CrOCl, two-dimensional structure
functional: GGA-PBEsol
ionization energy: 5.52 eV

scandium indium nitride (ScInN₂) (space group #156)
functional: GGA-PBE
mean electronic relative permittivity: 6.819

B8 BeSe
functional: SCAN
volume: 14.8 Å³/atom

MoSSe (space group #164)
functional: LDA
bulk modulus: 55 GPa

titanium vanadium oxide (Ti₃VO₈) (space group #65), started as Cmmm (form 1)
functional: CHGNet 0.3.0 (machine-learned potential)
volume: 10.6 Å³/atom

Mn₂PBr (space group #166)
functional: GGA-PBEsol
remark: not the ground state
density of states within about 0.2 eV of the Fermi level: 0.637 states/eV per atom
mean Fermi velocity: 2.567 10⁵ m/s
spin polarisation near the Fermi level: -22.97 %
largest spin moment on one atom: 2.562 μB

calcium lanthanum sulfide (CaLa₂S₄) (space group #122)
functional: r²SCAN
formation energy: -2.51 eV/atom

sodium vanadium fluoride (NaVF₅) (space group #62)
functional: PBE+U
largest spin moment on one atom: 1.000 μB